1. MoP in P-6m2, hexagonal, free-standing 0.65 nm thick (11-20) film, 4 atomic layers thick, top surface covered by an ordered chlorine overlayer at 5.6 atoms nm⁻², T = 300 K, current ∥ [0001]: PBEsol + non-self-consistent spin-orbit coupling on rescaled r2SCAN geometries (remark: not checked against measurements; functionals differ widely on its moments; the adsorbed atoms are so close that they probably repel and overlap) ballistic conductance per unit width 5.13 G₀/nm, ballistic conductance normalised to cross-sectional area 0.618 ×10¹⁵ S/m², conductance per unit cross section relative to bulk in the ballistic limit 0.816, electrical conductivity normalized to the bulk value for the same constant relaxation time 0.361, ballistic conductance relative to the clean film along the same crystal direction 0.941
2. ZrSi₂ in Cmcm, orthorhombic, free-standing 1.19 nm thick (110) film, [1-10] transport at 300 K, 20-atomic-layer slab with two Si-terminated surfaces, each cleaved 0.37 Å above the underlying Si layer: RPBE on rescaled r2SCAN geometries (remark: not checked against measurements) width-normalised ballistic conductance for a chemical potential shift of -0.2 eV 3.53 G₀/nm, width-normalised ballistic conductance for a chemical potential shift of -0.1 eV 3.21 G₀/nm, width-normalised ballistic conductance for a chemical potential shift of +0.1 eV 3.88 G₀/nm, width-normalised ballistic conductance for a chemical potential shift of +0.2 eV 3.70 G₀/nm
3. Al₃Pt₂ in P-3m1, trigonal, free-standing 0.21 nm thick (01-12) film, 3-layer slab at 300 K, current in the [01-1-1] direction: RPBE on rescaled r2SCAN geometries (remark: not checked against measurements) width-normalised ballistic conductance for a chemical potential shift of -0.2 eV 0.597 G₀/nm, width-normalised ballistic conductance for a chemical potential shift of -0.1 eV 0.686 G₀/nm, width-normalised ballistic conductance for a chemical potential shift of +0.1 eV 1.10 G₀/nm, width-normalised ballistic conductance for a chemical potential shift of +0.2 eV 1.47 G₀/nm
4. TaC in Fm-3m, free-standing 1.12 nm thick (100) film, 5 atomic layers, 300 K, current along [011]: RPBE on rescaled r2SCAN geometries (remark: not checked against measurements) width-normalised ballistic conductance for a chemical potential shift of -0.2 eV 14.2 G₀/nm, width-normalised ballistic conductance for a chemical potential shift of -0.1 eV 14.5 G₀/nm, width-normalised ballistic conductance for a chemical potential shift of +0.1 eV 15.0 G₀/nm, width-normalised ballistic conductance for a chemical potential shift of +0.2 eV 15.2 G₀/nm
5. AlCu₃ in Pmmn, orthorhombic, free-standing 0.64 nm thick (010) film, 5-layer slab with symmetric mixed Al/Cu termination, a shorter than b, T = 300 K, transport along [001]: RPBE on rescaled r2SCAN geometries (remark: not checked against measurements) width-normalised ballistic conductance for a chemical potential shift of -0.2 eV 7.95 G₀/nm, width-normalised ballistic conductance for a chemical potential shift of -0.1 eV 8.14 G₀/nm, width-normalised ballistic conductance for a chemical potential shift of +0.1 eV 7.50 G₀/nm, width-normalised ballistic conductance for a chemical potential shift of +0.2 eV 8.06 G₀/nm
6. Re in P6₃/mmc, hexagonal, free-standing 2.23 nm thick (0001) film, 10-layer slab at 300 K, current in the [11-20] direction: PBEsol + non-self-consistent spin-orbit coupling on rescaled r2SCAN geometries (remark: not checked against measurements) ballistic conductance per unit width 29.0 G₀/nm, ballistic conductance normalised to cross-sectional area 1.01 ×10¹⁵ S/m², conductance per unit cross section relative to bulk in the ballistic limit 1.04, electrical conductivity normalized to the bulk value for the same constant relaxation time 1.02
7. TiAl₃ in I4/mmm, tetragonal, free-standing 2.28 nm thick (112) film, D0₂₂ (tI8) phase, 10-atomic-layer film, temperature 300 K, current flowing along [11-1]: r²SCAN (remark: not checked against measurements; magnetic here, unlike the bulk, perhaps spuriously; functionals differ widely on its moments) width-normalised ballistic conductance for a chemical potential shift of -0.2 eV 12.1 G₀/nm, width-normalised ballistic conductance for a chemical potential shift of -0.1 eV 11.1 G₀/nm, width-normalised ballistic conductance for a chemical potential shift of +0.1 eV 9.77 G₀/nm, width-normalised ballistic conductance for a chemical potential shift of +0.2 eV 9.39 G₀/nm
8. Al₂Cu in I4/mcm, tetragonal, free-standing 3.11 nm thick (110) film, 29 atomic layers, Al termination on both faces, as-cut d_12 = 1.35 Å to the subsurface Al layer, ordered F overlayer on the top face, coverage 4.9 atoms nm⁻², T = 300 K, I ∥ [1-1-1]: r²SCAN (remark: not checked against measurements) ballistic conductance per unit width 27.1 G₀/nm, ballistic conductance normalised to cross-sectional area 0.675 ×10¹⁵ S/m², conductance per unit cross section relative to bulk in the ballistic limit 0.706, electrical conductivity normalized to the bulk value for the same constant relaxation time 0.554, ballistic conductance relative to the clean film along the same crystal direction 0.856
9. Ru in P63/mmc, free-standing 0.68 nm thick (11-20) film, 5 atomic layers, with 5 H atoms/nm² adsorbed in an ordered layer on the top face, 300 K, current along [1-100]: PBEsol on rescaled r2SCAN geometries (remark: not checked against measurements; functionals differ widely on its moments) ballistic conductance per unit width 6.46 G₀/nm, ballistic conductance normalised to cross-sectional area 0.743 ×10¹⁵ S/m², conductance per unit cross section relative to bulk in the ballistic limit 0.524, electrical conductivity normalized to the bulk value for the same constant relaxation time 0.180, max(G_up, G_down)/G_total in the ballistic limit 50 %, ballistic conductance relative to the clean film along the same crystal direction 0.905
10. Al₂Au in Fm-3m, cubic, free-standing 0.5 nm thick (100) film, 3 atomic layers, Al-terminated on both sides, T = 300 K, transport along [001]: PBEsol on rescaled r2SCAN geometries (remark: not checked against measurements) width-normalised ballistic conductance for a chemical potential shift of -0.2 eV 5.63 G₀/nm, width-normalised ballistic conductance for a chemical potential shift of -0.1 eV 6.18 G₀/nm, width-normalised ballistic conductance for a chemical potential shift of +0.1 eV 7.17 G₀/nm, width-normalised ballistic conductance for a chemical potential shift of +0.2 eV 6.99 G₀/nm